DFT results

Formula & Space group & Functional & Reflectance at 450 nm [%] & Reflectance at 550 nm [%] & Reflectance at 633 nm [%] & Reflectance at 650 nm [%] \\
\hline
Ca$_{2}$La$_{4}$Sb$_{3}$N$_{2}$ & I4/mmm, tetragonal & r2SCAN+rVV10 & 37 & 32 & 31 & 31 \\
PdPtAuIn & F$\bar{4}$3m, cubic & r2SCAN meta-GGA & 47 & 54 & 61 & 61 \\